LuAu$_3$Al$_7$ (space group R$\bar{3}$c) was studied in GGA-PBE, where its density of states within about 0.4 eV of the Fermi level equals 0.194 states/eV per atom. A neutral Nb vacancy defect in ZrNb$_2$CN$_2$ (space group I4/mmm) (30-atom cell) was studied in GGA-PBE, where its density of states within about 0.4 eV of the Fermi level equals 0.337 states/eV per atom. Within r²SCAN, CoNi$_2$Si$_6$ (space group Fmmm) is found to have a density of states within about 0.4 eV of the Fermi level of 0.133 states/eV per atom. Rb2WCl6 (space group Fm-3m) was studied in LAK (remark: doubtful), where its density of states within about 0.4 eV of the Fermi level equals 0.800 states/eV per atom. delta-NbNi$_3$ was studied in r²SCAN, where its density of states within about 0.4 eV of the Fermi level equals 0.621 states/eV per atom. Within vdW-DF-cx, Ge3Si3C2 (space group P3m1) is found to have a density of states within about 0.4 eV of the Fermi level of 0.137 states/eV per atom. A Li dopant on a Ni site (next to 4 Co, 4 Fe and 4 Ni) in Fe$_2$Co$_3$Ni$_3$ (space group P$\bar{4}$m2) (8.33% Li) was studied in GGA-PBEsol, where its density of states within about 0.4 eV of the Fermi level equals 0.897 states/eV per atom, its spin polarisation near the Fermi level equals -42.60 %, its net spin moment of the cell equals 46.02 μB and its largest spin moment on one atom equals 2.683 μB. Ta$_3$WSi$_2$ (space group C2) was studied in GGA-PBE (remark: doubtful: the average over energy may be far from the value at the Fermi level itself, and can even change the other way), where its density of states within about 0.4 eV of the Fermi level equals 0.637 states/eV per atom. Within GGA-PBEsol, a neutral H interstitial in face-centered cubic Ti (36-atom cell) is found to have a density of states within about 0.4 eV of the Fermi level of 1.583 states/eV per atom. WMoSi$_4$ (space group Pmmn) was studied in GGA-PBE, where its density of states within about 0.4 eV of the Fermi level equals 0.128 states/eV per atom. Mo substituting for Nb in HfNbCN (space group R3m) (1 in 7) was studied in GGA-PBEsol, where its density of states within about 0.4 eV of the Fermi level equals 0.325 states/eV per atom. A neutral B interstitial in ThRhAl (space group P31m) (27-atom cell) was studied in r²SCAN, where its density of states within about 0.4 eV of the Fermi level equals 0.573 states/eV per atom.